Relaxed structures from a DFT study of interstitial H in amorphous In-Sn-Zn oxide (In:Sn:Zn = 1:1:1)

They can include metastable forms and reference structures, such as a clean host or a free molecule. Learned potentials proposed many of the starting structures, and made any amorphous part.

A periodic cell (HIn20O90Sn20Zn20, charge +1), relaxed in r2SCAN:
151
Lattice="12.4666 0 0 0 12.4666 0 0 0 12.4666" pbc="T T T"
O 4.228 9.457 0.008
Sn 9.74 10.814 0.001
Sn 6.425 2.97 0.138
In 2.774 8.065 0.242
O 7.152 9.657 0.293
O 11.737 10.655 0.278
O 11.287 5.379 0.374
Zn 1.008 5.635 0.48
O 8.76 6.608 0.68
Sn 10.881 7.351 0.834
O 5.69 12.133 0.82
O 5.64 4.661 0.946
Zn 2.695 1.202 1.029
O 4.393 2.246 1.079
Zn 3.593 4.341 1.151
O 0.514 7.585 1.151
In 9.098 1.348 1.297
O 10.752 2.629 1.304
O 9.894 9.087 1.336
O 0.836 0.987 1.416
Zn 7.926 8.218 1.383
O 8.606 11.717 1.368
Zn 0.244 11.501 1.643
O 1.713 4.349 1.676
O 7.037 1.972 1.768
Zn 7.045 5.508 2.004
Sn 6.727 10.801 2.001
In 10.369 4.505 2.124
O 1.74 10.309 2.098
O 3.049 7.641 2.26
Sn 5.353 1.041 2.462
O 8.333 4.275 2.576
O 6.559 7.204 2.612
O 3.48 0.283 2.67
O 10.602 6.579 2.742
Zn 4.817 8.118 2.731
O 4.881 10.065 2.678
Sn 1.301 8.36 2.902
O 7.819 9.489 3.054
Zn 9.828 9.672 3.276
O 11.73 12.107 3.324
O 8.993 1.345 3.388
O 11.915 4.004 3.478
Sn 3.19 10.942 3.459
In 0.768 1.183 3.613
Sn 1.379 4.666 3.632
O 6.428 12.139 3.574
O 12.003 9.043 3.723
O 3.394 4.929 3.849
O 5.457 2.509 3.853
O 2.115 2.699 3.922
O 0.783 6.612 3.854
In 7.684 2.891 4.017
O 2.386 9.265 4.402
Sn 11.354 7.176 4.547
In 7.289 7.992 4.49
Sn 10.197 0.459 4.625
Zn 12.434 10.751 4.699
O 9.79 10.995 4.749
O 1.656 11.959 4.663
O 5.058 7.982 4.756
O 9.602 8.201 4.835
Sn 3.873 3.154 4.859
Zn 4.162 6.248 5.019
O 11.781 1.65 5.096
O 9.457 3.465 5.121
O 4.221 11.044 5.328
Sn 11.41 3.667 5.41
Zn 6.262 11.259 5.399
O 0.827 4.45 5.71
O 10.804 5.672 5.832
Sn 3.728 9.107 5.899
O 7.065 3.108 6.042
O 4.669 4.631 6.026
O 7.33 6.496 6.034
O 7.348 9.556 5.979
O 3.573 1.718 6.228
O 9.153 0.973 6.297
O 12.399 7.556 6.298
In 9.536 9.683 6.392
O 3.207 7.208 6.457
O 11.889 10.379 6.559
In 2.523 12.288 6.586
Zn 9.199 6.161 6.821
Sn 8.888 2.893 7.021
Sn 6.384 4.819 7.063
O 2.256 10.021 7.073
O 6.423 11.947 7.323
O 10.889 3.267 7.376
In 0.342 5.692 7.36
Sn 0.673 8.928 7.452
O 4.938 9.229 7.499
In 6.888 8.16 7.593
Zn 8.228 0.028 7.679
O 8.301 4.69 7.825
O 9.102 7.974 7.786
O 0.865 0.534 7.874
Zn 4.252 2.331 7.865
O 9.484 11.007 8.018
O 5.672 6.498 8.157
O 5.581 3.526 8.391
Sn 3.693 7 8.381
O 1.612 7.312 8.438
In 11.65 11.512 8.399
O 3.619 12.063 8.402
O 0.948 3.934 8.491
Sn 5.258 10.918 8.571
In 12.155 2.259 8.727
O 8.273 1.872 8.814
O 11.681 6.248 9.034
O 11.865 9.249 8.972
O 10.76 0.747 9.128
O 6.855 9.505 9.275
O 3.127 2.149 9.391
O 3.404 5.365 9.474
In 10.296 7.855 9.548
Zn 6.792 2.853 9.636
Zn 8.483 10.501 9.611
In 2.021 0.301 9.774
O 4.018 8.35 9.845
Sn 2.105 3.833 10.116
O 0.523 11.403 10.062
O 9.375 6.078 10.212
Zn 0.811 6.952 10.238
H 3.118 8.598 10.215
Sn 9.437 1.382 10.514
O 10.826 2.953 10.575
O 5.312 11.177 10.559
O 0.907 2.105 10.727
In 11.106 4.998 10.702
O 9.78 9.72 10.8
O 8.323 12.093 10.77
O 6.62 4.312 10.998
O 0.815 5.138 11.047
O 1.716 8.532 10.999
O 5.926 1.705 11.07
In 0.013 9.692 11.08
Zn 4.036 1.839 11.163
In 4.706 5.468 11.176
In 5.811 9.071 11.18
O 6.09 7.037 11.326
In 7.818 5.982 11.415
O 11.484 7.744 11.374
Zn 6.588 12.372 11.509
O 3.499 3.666 11.578
O 2.983 0.274 11.738
O 8.348 2.356 11.976
O 10.43 0.464 12.113
In 12.045 1.908 12.341
Zn 4.052 11.284 12.255
O 3.179 6.089 12.443

A periodic cell (HIn20O90Sn20Zn20, charge +1), relaxed in HSE06:
151
Lattice="12.4666 0 0 0 12.4666 0 0 0 12.4666" pbc="T T T"
Sn 6.43 2.971 0.133
Sn 9.834 10.794 0.062
In 2.775 8.049 0.238
O 7.086 9.614 0.32
O 11.809 10.669 0.275
O 11.269 5.381 0.38
Zn 0.986 5.633 0.499
O 8.765 6.638 0.671
Sn 10.879 7.347 0.848
O 5.7 12.135 0.802
Zn 2.688 1.176 1.033
O 5.653 4.641 0.955
O 4.39 2.231 1.072
Zn 3.588 4.344 1.134
O 0.504 7.579 1.171
In 9.079 1.337 1.278
O 10.727 2.619 1.278
O 8.586 11.706 1.297
O 0.826 0.996 1.432
Zn 7.918 8.218 1.402
O 9.932 9.101 1.362
O 1.722 4.375 1.7
Zn 0.278 11.503 1.679
O 7.032 1.973 1.756
Zn 7.034 5.497 2.032
Sn 6.711 10.79 1.982
In 10.376 4.492 2.127
O 1.75 10.301 2.135
O 3.043 7.649 2.249
Sn 5.352 1.035 2.443
O 8.344 4.27 2.578
O 6.564 7.196 2.644
O 3.494 0.258 2.663
O 10.61 6.574 2.746
Zn 4.811 8.121 2.749
O 4.873 10.065 2.657
Sn 1.31 8.354 2.915
O 7.814 9.497 3.052
Zn 9.817 9.662 3.316
O 11.745 12.109 3.349
O 8.987 1.316 3.371
O 11.921 4.009 3.475
Sn 3.202 10.932 3.472
O 6.417 12.128 3.542
In 0.777 1.176 3.635
Sn 1.379 4.665 3.646
O 12.03 9.028 3.748
O 5.449 2.485 3.846
O 2.109 2.699 3.941
O 3.378 4.921 3.886
O 0.786 6.608 3.862
In 7.698 2.877 4
O 2.416 9.253 4.404
Sn 11.364 7.174 4.549
In 7.272 8.008 4.5
Sn 10.192 0.472 4.629
Zn 12.434 10.748 4.722
O 1.676 11.963 4.681
O 5.05 7.99 4.767
O 9.824 11.007 4.776
Sn 3.882 3.148 4.852
O 9.621 8.21 4.851
Zn 4.161 6.246 5.046
O 11.772 1.657 5.079
O 9.476 3.437 5.095
O 4.224 11.036 5.325
Sn 11.41 3.671 5.399
Zn 6.259 11.271 5.406
O 0.804 4.459 5.718
O 10.79 5.67 5.803
Sn 3.731 9.111 5.918
O 7.089 3.143 6.004
O 4.692 4.616 6.014
O 7.321 6.522 6.033
O 7.358 9.553 5.983
O 3.567 1.744 6.236
O 9.146 0.987 6.29
O 12.386 7.54 6.317
In 9.527 9.688 6.405
O 3.224 7.219 6.478
O 11.912 10.372 6.59
In 2.528 12.303 6.594
Zn 9.193 6.191 6.798
Sn 8.894 2.912 6.995
Sn 6.396 4.83 7.045
O 2.249 9.995 7.074
O 6.445 11.948 7.332
O 10.894 3.267 7.354
In 0.323 5.68 7.373
Sn 0.673 8.908 7.46
O 4.959 9.268 7.491
In 6.88 8.17 7.603
Zn 8.25 0.057 7.717
O 8.307 4.707 7.783
O 9.1 7.985 7.809
O 0.873 0.543 7.879
Zn 4.23 2.382 7.877
O 9.5 11.004 8.019
O 5.66 6.503 8.127
O 5.61 3.537 8.367
Sn 3.683 6.963 8.385
O 1.604 7.276 8.427
In 11.651 11.51 8.402
O 3.614 12.053 8.396
O 0.935 3.932 8.514
Sn 5.27 10.936 8.564
In 12.151 2.26 8.712
O 8.307 1.946 8.786
O 11.874 9.214 8.983
O 10.776 0.753 9.126
O 11.673 6.224 9.054
O 6.857 9.498 9.285
O 3.109 2.156 9.401
O 3.403 5.34 9.477
Zn 6.807 2.881 9.636
In 10.306 7.837 9.552
Zn 8.489 10.505 9.625
In 2.017 0.302 9.769
O 3.999 8.33 9.813
O 0.542 11.375 10.028
Sn 2.084 3.823 10.136
O 9.38 6.081 10.242
Zn 0.804 6.934 10.233
H 3.111 8.57 10.195
Sn 9.43 1.39 10.486
O 5.312 11.172 10.542
O 10.817 2.946 10.58
O 8.233 12.205 10.563
O 0.888 2.099 10.739
In 11.095 4.983 10.719
O 9.788 9.782 10.839
O 6.632 4.33 11.018
O 1.703 8.498 11.009
O 5.91 1.744 11.066
O 0.805 5.128 11.065
In 0.031 9.683 11.069
Zn 4.02 1.844 11.178
In 4.708 5.458 11.169
In 5.794 9.064 11.169
O 6.082 7.032 11.284
In 7.813 6.008 11.421
O 11.454 7.769 11.395
Zn 6.582 12.399 11.475
O 3.484 3.672 11.58
O 2.972 0.27 11.728
O 8.335 2.336 11.964
O 10.401 0.434 12.085
Zn 4.068 11.288 12.238
In 12.023 1.874 12.339
O 3.208 6.091 12.437
O 4.193 9.451 12.422

A periodic cell (In20O90Sn20Zn20), relaxed in r2SCAN:
150
Lattice="12.4666 0 0 0 12.4666 0 0 0 12.4666" pbc="T T T"
Sn 5.592 3.15 0.116
O 4.377 9.37 0.124
O 11.367 5.359 0.334
O 7.185 9.656 0.268
O 12.127 10.811 0.301
Sn 10.13 10.993 0.275
Zn 0.996 5.644 0.41
O 8.927 6.686 0.647
Sn 10.918 7.375 0.767
Zn 1.267 11.753 0.805
O 5.685 12.1 0.768
O 4.087 2.052 1.01
O 0.544 7.602 1.035
In 8.802 1.554 1.082
Zn 2.226 2.607 1.13
O 10.519 2.733 1.182
O 5.337 4.8 1.243
O 8.596 11.845 1.238
Zn 7.9 8.183 1.294
O 10.102 9.204 1.36
O 0.894 1.137 1.489
O 6.764 2.135 1.478
O 1.802 4.451 1.705
Zn 3.579 5.515 1.686
O 1.992 10.271 1.948
Sn 6.814 10.819 1.934
In 10.327 4.582 2.095
Zn 6.897 5.434 2.105
O 3.124 7.496 2.087
Sn 5.267 0.992 2.369
O 8.287 4.309 2.574
O 6.556 7.213 2.55
Zn 4.829 8.183 2.617
O 10.668 6.618 2.679
O 5.004 10.08 2.727
Sn 1.387 8.359 2.753
O 3.5 0.3 2.92
O 7.871 9.452 2.968
O 8.863 1.384 3.236
Zn 9.848 9.683 3.289
O 11.922 4.004 3.394
Sn 3.27 10.907 3.446
O 11.583 12.114 3.385
O 6.475 12.172 3.499
In 0.729 1.056 3.606
Sn 1.365 4.653 3.689
O 12.123 9.013 3.672
O 5.412 2.495 3.76
O 3.403 4.952 3.838
O 0.851 6.612 3.759
O 2.092 2.682 3.913
In 7.604 2.885 3.983
O 2.501 9.177 4.285
In 7.254 7.994 4.424
Sn 10.08 0.485 4.512
Sn 11.422 7.198 4.483
Zn 12.379 10.75 4.592
O 1.633 11.852 4.629
O 5.035 7.949 4.704
O 9.582 11.018 4.721
O 9.655 8.219 4.789
Sn 3.87 3.071 4.865
O 11.724 1.685 5.049
O 9.394 3.408 5.058
Zn 4.242 6.199 5.074
Sn 11.341 3.686 5.316
Zn 6.308 11.271 5.324
O 4.25 10.974 5.373
O 10.706 5.654 5.576
O 0.797 4.415 5.708
O 7.239 6.471 5.925
Sn 3.733 9.036 5.897
O 7.002 3.056 6.005
O 7.272 9.486 5.964
O 4.62 4.54 6.053
O 9.098 0.932 6.246
O 3.566 1.717 6.319
O 12.444 7.402 6.269
In 9.457 9.668 6.343
O 11.838 10.281 6.447
Zn 9.106 6.09 6.546
O 3.252 7.143 6.49
In 2.609 12.231 6.476
Sn 8.854 2.858 6.964
O 2.214 9.953 6.998
Sn 6.321 4.673 7.137
O 10.885 3.319 7.29
O 6.469 11.873 7.266
In 0.54 5.595 7.407
Sn 0.627 8.858 7.38
In 6.886 8.037 7.567
O 4.84 9.078 7.646
O 0.934 0.438 7.743
O 8.289 4.694 7.699
O 9.072 7.85 7.689
Zn 8.243 0.029 7.775
O 9.448 10.908 8.012
Zn 4.177 2.227 8.08
O 5.699 6.379 8.172
In 11.555 11.429 8.235
O 3.704 11.956 8.313
In 12.238 2.166 8.38
Sn 3.719 7.045 8.447
O 1.624 7.301 8.413
O 5.647 3.325 8.481
O 1.039 3.788 8.572
Sn 5.386 10.843 8.557
O 8.306 1.947 8.721
O 10.769 0.757 8.845
O 11.744 9.111 8.845
O 11.731 6.08 8.958
O 3.399 5.258 9.334
In 10.295 7.55 9.349
O 6.955 9.419 9.261
O 2.923 1.928 9.56
In 2.094 12.385 9.612
Zn 8.595 10.414 9.749
Zn 6.837 2.738 9.896
O 0.359 11.389 9.893
O 9.425 5.797 10.196
Zn 0.797 7.026 10.204
O 4.222 7.803 10.201
Sn 9.535 1.318 10.336
Sn 2.208 3.828 10.251
O 8.142 12.231 10.28
O 11.181 2.758 10.481
O 5.322 11.085 10.539
In 11.233 4.835 10.664
O 1.535 8.687 10.868
O 0.878 5.232 10.965
In 4.706 5.735 11.044
In 12.236 9.714 10.968
O 10.038 10.111 10.963
O 5.622 1.655 11.133
O 6.524 4.324 11.173
In 5.879 8.962 11.173
O 11.331 7.716 11.253
Zn 3.639 1.52 11.435
Zn 6.598 12.465 11.397
O 3.864 3.73 11.467
In 7.95 5.778 11.527
O 8.34 2.307 11.568
O 6.33 6.991 11.64
O 1.382 2.587 11.723
O 2.643 12.258 11.73
O 10.471 0.481 12.023
O 3.062 6.144 12.31
Zn 4.134 11.198 12.272
In 11.987 1.951 12.435
In 2.792 8.166 12.356

A periodic cell (In20O90Sn20Zn20), relaxed in HSE06:
150
Lattice="12.4666 0 0 0 12.4666 0 0 0 12.4666" pbc="T T T"
Sn 5.589 3.151 0.123
O 4.341 9.386 0.055
O 12.137 10.826 0.248
O 11.344 5.37 0.348
O 7.146 9.64 0.272
Sn 10.15 10.997 0.268
Zn 0.975 5.653 0.434
O 8.913 6.703 0.645
Sn 10.903 7.386 0.776
Zn 1.268 11.753 0.806
O 5.701 12.111 0.755
O 4.091 2.054 1.011
In 8.794 1.54 1.097
Zn 2.22 2.603 1.135
O 0.525 7.602 1.061
O 10.493 2.741 1.192
O 8.603 11.833 1.213
O 5.33 4.787 1.257
Zn 7.869 8.179 1.303
O 10.126 9.226 1.365
O 0.878 1.14 1.504
O 6.759 2.139 1.479
O 1.8 4.455 1.721
Zn 3.569 5.511 1.676
Sn 6.805 10.817 1.916
O 1.98 10.271 1.967
In 10.319 4.59 2.107
Zn 6.88 5.422 2.134
O 3.114 7.505 2.081
Sn 5.272 0.989 2.36
O 8.286 4.316 2.608
O 6.548 7.208 2.573
Zn 4.815 8.184 2.649
O 10.665 6.626 2.681
O 4.99 10.083 2.69
Sn 1.386 8.358 2.763
O 3.516 0.281 2.899
O 7.855 9.456 2.963
O 8.859 1.367 3.253
Zn 9.827 9.689 3.297
O 11.92 4.024 3.398
Sn 3.275 10.902 3.441
O 11.59 12.117 3.426
O 6.466 12.158 3.473
In 0.728 1.054 3.617
Sn 1.362 4.653 3.7
O 12.148 9.004 3.695
O 5.412 2.473 3.768
O 0.85 6.608 3.763
O 2.086 2.684 3.929
O 3.388 4.942 3.862
In 7.618 2.877 3.992
O 2.522 9.176 4.275
In 7.24 8.007 4.427
Sn 10.084 0.488 4.53
Sn 11.428 7.2 4.482
Zn 12.396 10.745 4.612
O 1.653 11.867 4.637
O 5.027 7.957 4.714
O 9.59 11.027 4.739
O 9.674 8.23 4.799
Sn 3.874 3.069 4.853
O 11.718 1.702 5.03
O 9.406 3.396 5.062
Zn 4.242 6.195 5.091
Sn 11.34 3.694 5.308
Zn 6.302 11.274 5.323
O 4.247 10.968 5.362
O 10.701 5.657 5.555
O 0.779 4.423 5.713
O 7.237 6.488 5.911
Sn 3.728 9.041 5.903
O 7.027 3.057 6.002
O 4.652 4.523 6.032
O 7.282 9.48 5.963
O 9.127 0.94 6.27
O 3.567 1.736 6.317
O 12.437 7.393 6.278
In 9.452 9.669 6.345
Zn 9.1 6.11 6.521
O 3.268 7.15 6.501
O 11.859 10.278 6.47
In 2.621 12.248 6.472
Sn 8.87 2.865 6.964
O 2.204 9.921 6.987
Sn 6.336 4.668 7.125
O 10.898 3.313 7.277
O 6.48 11.868 7.269
In 0.521 5.586 7.414
Sn 0.624 8.841 7.391
In 6.881 8.039 7.563
O 4.86 9.102 7.622
O 0.952 0.467 7.74
O 8.294 4.701 7.668
O 9.06 7.851 7.702
Zn 8.248 0.042 7.804
O 9.472 10.909 8.002
Zn 4.165 2.273 8.08
O 5.694 6.373 8.13
In 11.562 11.433 8.224
O 3.697 11.934 8.298
In 12.25 2.172 8.361
Sn 3.716 7.005 8.44
O 1.624 7.267 8.402
O 5.67 3.333 8.47
Sn 5.388 10.842 8.54
O 1.032 3.788 8.595
O 8.352 1.989 8.734
O 11.737 9.05 8.842
O 10.829 0.755 8.897
O 11.727 6.048 8.975
O 3.397 5.237 9.344
In 10.296 7.513 9.34
O 6.951 9.411 9.258
O 2.915 1.939 9.562
In 2.102 12.387 9.596
Zn 8.6 10.414 9.735
O 0.431 11.282 9.795
Zn 6.852 2.761 9.902
O 9.42 5.788 10.213
Zn 0.796 7.003 10.194
O 4.226 7.784 10.16
O 8.153 12.25 10.21
Sn 9.554 1.323 10.345
Sn 2.192 3.825 10.273
O 11.155 2.774 10.519
O 5.347 11.101 10.508
In 11.223 4.836 10.693
O 1.504 8.643 10.9
In 12.224 9.693 10.944
O 0.869 5.222 10.988
In 4.692 5.735 11.047
O 10.04 10.138 10.962
O 5.62 1.678 11.133
O 6.538 4.329 11.208
In 5.861 8.962 11.153
O 11.286 7.722 11.267
Zn 6.62 0.03 11.361
Zn 3.643 1.532 11.426
O 3.856 3.737 11.475
In 7.939 5.81 11.523
O 8.323 2.236 11.584
O 6.312 6.993 11.607
O 1.363 2.591 11.737
O 2.646 12.269 11.702
O 10.486 0.485 12.027
Zn 4.158 11.224 12.238
O 3.068 6.158 12.308
In 2.777 8.166 12.372
In 11.969 1.967 12.458

A periodic cell (HIn20O90Sn20Zn20, charge +1), relaxed in r2SCAN:
151
Lattice="12.4666 0 0 0 12.4666 0 0 0 12.4666" pbc="T T T"
In 2.693 7.97 0.02
O 4.285 9.253 0.045
In 11.979 2.176 0.053
Sn 6.173 2.965 0.076
O 12.206 10.87 0.148
O 7.176 9.679 0.219
Zn 0.899 5.297 0.276
Sn 10.208 11.004 0.264
O 11.448 5.377 0.585
O 8.935 6.587 0.716
O 5.692 12.135 0.721
O 4.262 2.199 0.836
Sn 10.96 7.34 0.833
Zn 1.289 11.82 0.798
O 5.492 4.752 0.936
O 0.533 7.749 1.062
Zn 2.324 2.535 1.184
Zn 7.882 8.158 1.204
O 10.13 9.235 1.335
In 8.963 1.414 1.353
O 8.679 11.754 1.358
O 0.887 1.184 1.526
O 10.569 2.71 1.462
O 6.897 2.094 1.739
O 1.747 4.358 1.74
Zn 3.578 5.381 1.745
O 1.993 10.324 1.916
Sn 6.815 10.821 1.909
Zn 6.976 5.493 1.967
O 3.074 7.462 2.117
In 10.329 4.643 2.223
Sn 5.269 1.018 2.355
O 6.478 7.215 2.493
Zn 4.771 8.207 2.586
O 4.967 10.104 2.612
O 8.274 4.38 2.685
O 3.472 0.357 2.774
O 10.629 6.724 2.808
Sn 1.341 8.434 2.773
O 7.843 9.413 2.926
Zn 9.789 9.734 3.291
Sn 3.267 10.958 3.389
O 8.862 1.385 3.487
O 6.441 12.158 3.473
O 11.88 3.998 3.571
O 11.562 12.304 3.631
In 0.7 1.159 3.674
O 5.369 2.531 3.743
Sn 1.31 4.708 3.696
O 3.388 4.967 3.746
O 12.096 9.167 3.709
O 0.824 6.677 3.817
O 2.045 2.733 3.984
In 7.576 2.94 4.024
O 2.508 9.226 4.234
In 7.202 7.991 4.384
Sn 11.426 7.365 4.573
O 1.658 11.909 4.553
O 4.987 7.971 4.694
Zn 12.4 10.826 4.745
Sn 10.059 0.519 4.777
O 9.615 8.299 4.829
O 9.481 11.071 4.768
Sn 3.844 3.074 4.857
Zn 4.189 6.233 4.992
O 9.4 3.489 5.193
O 4.284 10.964 5.3
Zn 6.312 11.257 5.309
O 11.781 1.808 5.496
Sn 11.329 3.897 5.518
O 10.728 5.83 5.714
O 0.839 4.542 5.769
O 7.166 6.453 5.877
Sn 3.667 9.033 5.877
O 4.583 4.58 5.951
O 7.192 9.464 5.955
O 6.956 3.007 6.054
O 3.633 1.67 6.246
O 0.107 7.794 6.246
O 3.139 7.101 6.445
In 9.372 9.698 6.375
In 2.702 12.204 6.389
O 9.177 0.971 6.532
Zn 9.022 6.134 6.537
O 11.733 10.543 6.621
O 2.244 10.116 6.866
Sn 8.786 2.922 7.056
Sn 6.225 4.688 7.065
In 1.051 6.085 7.147
O 6.444 11.881 7.266
O 10.751 3.44 7.529
In 6.825 8.013 7.551
Sn 0.605 9.251 7.556
O 1.169 0.393 7.677
In 12.146 1.768 7.705
O 8.14 4.742 7.724
O 8.979 7.823 7.707
O 4.745 9.04 7.677
Zn 8.131 0.068 7.974
Zn 4.192 1.89 8.073
O 5.597 6.348 8.114
O 9.197 10.852 8.077
O 3.815 12.102 8.302
O 5.415 3.36 8.428
Sn 3.678 7.019 8.467
O 1.747 7.814 8.457
Sn 5.366 10.826 8.55
O 2.555 5.295 8.577
O 11.979 6.163 8.642
In 11.156 11.236 8.683
O 0.554 3.275 8.818
O 8.312 2.066 8.877
O 11.53 9.047 8.865
O 10.874 0.748 9.098
In 10.357 7.394 9.263
O 6.87 9.378 9.271
O 0.651 10.854 9.467
O 2.943 1.886 9.609
In 11.366 4.386 9.605
In 2.075 12.355 9.556
Zn 6.74 2.822 9.703
H 4.531 3.851 9.728
Zn 8.457 10.346 9.87
Sn 2.048 3.759 10.029
O 9.632 5.584 9.962
Zn 0.868 6.885 10.044
O 8.09 12.271 10.205
O 4.274 7.497 10.292
Sn 9.474 1.359 10.522
O 5.293 11.06 10.542
O 4.032 4.089 10.566
O 0.76 5.131 10.825
O 10.141 10.426 10.809
O 10.771 2.879 10.887
O 5.611 1.725 11.004
O 1.505 8.435 10.954
In 12.282 9.541 11.002
O 6.78 4.293 11.085
In 5.843 8.916 11.171
O 11.082 7.785 11.306
Zn 6.557 0.017 11.366
In 8.276 5.746 11.409
In 4.976 5.78 11.43
Zn 3.659 1.518 11.461
O 6.657 7.03 11.59
O 2.639 12.25 11.689
O 1.49 2.699 11.788
O 8.109 2.026 11.93
O 10.462 0.54 12.19
Zn 4.093 11.113 12.269
O 3.093 5.923 12.387

A periodic cell (HIn20O90Sn20Zn20, charge +1), relaxed in HSE06:
151
Lattice="12.4666 0 0 0 12.4666 0 0 0 12.4666" pbc="T T T"
In 11.948 2.14 0.032
In 2.677 7.999 0.025
O 4.279 9.256 0.002
Sn 6.136 2.976 0.085
Zn 0.91 5.256 0.258
O 7.15 9.664 0.26
O 12.159 10.838 0.279
Sn 10.18 10.983 0.277
O 11.469 5.383 0.587
O 8.963 6.615 0.66
O 5.716 12.15 0.732
O 4.256 2.2 0.842
Sn 10.984 7.338 0.815
Zn 1.28 11.81 0.808
O 5.47 4.761 0.939
O 0.535 7.79 1.072
Zn 2.305 2.528 1.16
Zn 7.949 8.186 1.241
In 8.94 1.402 1.325
O 10.091 9.198 1.338
O 10.525 2.716 1.4
O 8.675 11.749 1.359
O 0.874 1.187 1.525
O 6.884 2.11 1.721
O 1.759 4.348 1.746
Zn 3.553 5.404 1.756
Sn 6.801 10.821 1.921
Zn 6.958 5.493 1.976
O 1.993 10.325 1.952
O 3.082 7.484 2.117
In 10.328 4.635 2.196
Sn 5.27 1.014 2.354
O 6.508 7.223 2.511
Zn 4.787 8.215 2.6
O 4.954 10.114 2.61
O 8.276 4.385 2.681
O 3.487 0.343 2.787
O 10.616 6.71 2.774
Sn 1.353 8.431 2.786
O 7.828 9.441 2.966
Zn 9.781 9.721 3.302
Sn 3.267 10.956 3.409
O 8.857 1.376 3.461
O 6.428 12.158 3.472
O 11.87 3.986 3.554
O 11.576 12.344 3.645
In 0.732 1.147 3.673
O 5.365 2.514 3.746
Sn 1.298 4.689 3.692
O 12.119 9.131 3.727
O 3.362 4.96 3.768
O 0.807 6.648 3.764
O 2.042 2.729 4.002
In 7.59 2.938 4.014
O 2.521 9.219 4.254
In 7.193 7.995 4.399
Sn 11.416 7.317 4.528
O 1.669 11.909 4.574
O 4.99 7.971 4.699
Zn 12.382 10.831 4.711
Sn 10.057 0.546 4.765
O 9.641 8.295 4.831
O 9.562 11.076 4.782
Sn 3.847 3.065 4.853
Zn 4.172 6.23 5.01
O 9.403 3.427 5.178
O 4.266 10.964 5.319
Zn 6.291 11.272 5.332
O 11.767 1.807 5.513
Sn 11.307 3.879 5.495
O 10.681 5.797 5.647
O 0.803 4.523 5.754
O 4.606 4.563 5.934
O 7.181 6.484 5.897
Sn 3.69 9.035 5.892
O 6.966 3.038 6.034
O 7.211 9.463 5.963
O 3.602 1.673 6.25
O 0.111 7.641 6.205
In 9.367 9.693 6.36
In 2.675 12.186 6.428
O 9.127 0.971 6.492
O 3.162 7.12 6.461
Zn 9.033 6.151 6.566
O 11.794 10.469 6.596
O 2.231 10.065 6.898
Sn 8.78 2.913 7.048
Sn 6.235 4.698 7.058
In 1.033 5.966 7.211
O 6.451 11.862 7.292
Sn 0.606 9.095 7.429
O 10.737 3.453 7.508
In 6.831 8.025 7.564
O 1.123 0.363 7.695
In 12.141 1.793 7.708
O 8.143 4.735 7.708
O 9.007 7.843 7.734
O 4.772 9.071 7.668
Zn 8.171 0.035 7.966
Zn 4.165 1.971 8.055
O 5.596 6.356 8.08
O 9.294 10.833 8.063
O 3.778 12.063 8.323
O 5.429 3.392 8.433
O 2.594 5.223 8.533
Sn 3.67 6.971 8.458
O 1.728 7.729 8.452
O 11.948 6.162 8.643
Sn 5.361 10.83 8.565
In 11.271 11.26 8.595
O 0.535 3.311 8.807
O 8.314 2.093 8.872
O 11.672 9.08 8.875
O 10.809 0.751 8.997
In 10.398 7.457 9.277
O 6.877 9.372 9.277
O 2.929 1.916 9.601
In 11.33 4.402 9.607
In 2.072 12.396 9.587
Zn 6.753 2.849 9.712
H 4.516 3.871 9.757
Zn 8.495 10.343 9.832
O 0.502 11.147 9.785
Sn 2.028 3.768 10.028
O 9.639 5.652 9.974
Zn 0.808 6.96 10.102
O 8.111 12.261 10.139
O 4.27 7.469 10.256
Sn 9.481 1.334 10.483
O 5.341 11.079 10.542
O 4.014 4.105 10.584
O 10.768 2.857 10.848
O 0.776 5.163 10.797
O 10.104 10.325 10.877
O 5.603 1.753 11.007
O 1.53 8.519 10.95
O 6.809 4.281 11.133
In 12.3 9.612 11.057
In 5.859 8.921 11.177
O 11.201 7.77 11.284
Zn 6.614 0.072 11.363
In 4.945 5.796 11.444
In 8.255 5.779 11.386
Zn 3.68 1.516 11.454
O 6.626 7.021 11.559
O 2.671 12.272 11.716
O 1.438 2.726 11.779
O 8.08 1.916 11.896
O 10.463 0.511 12.145
Zn 4.134 11.127 12.256
O 3.077 5.961 12.395
